Calculated properties

| formula | symmetry | case | theory | calculated band gap [eV] |
|---|---|---|---|---|
| ZnSc2SnN4 | #6 | - | HSEsol | 1.9 |
| AuCu | #221 | +2.4% biaxial strain in (001), no Poisson relaxation | LDA | 0.0 |